Simulation summary

1. TiNb3In10 (Amm2): r2SCAN meta-GGA crystallographic density Dx 8.09 g/cm³, decomposition energy (negative if stable) -2 meV atom⁻¹, atomisation energy per atom 3.59 eV/atom, N(EF) 0.49 per eV per atom
2. cadmium titanium oxide CdTi2O5 (#63): r2SCAN meta-GGA weighted surface energy γ̄ (Wulff shape) 0.83 J/m², Wulff area fraction of the main facet family 30 %, degree of flatness of the equilibrium particle shape 1.18, elongation of the Wulff polyhedron 1.04, sphericity of the Wulff shape 0.92, formation energy at a particle size of 5 nm -2.705 eV/atom
3. Cs2MgGeTe2S2 (P-421m): HSEsol net magnetization 0.0 Bohr magnetons per atom
4. Ni5OF8 (#71): r²SCAN+U average volume per atom 11 Å3/atom
5. NbReO6 (P-1): r²SCAN+rVV10 shear modulus 54 GPa, Young's modulus E 127 GPa
6. thallium hafnium oxide Tl2HfO3 (#63): r2SCAN meta-GGA net magnetization 0.0 Bohr magnetons per atom
7. intermetallic Cu2In3 (#139): r²SCAN+rVV10 average volume per atom 20 Å3/atom
8. FeTi4Sn3O16 (C2/m): r²SCAN+U net magnetization 0.0 Bohr magnetons per atom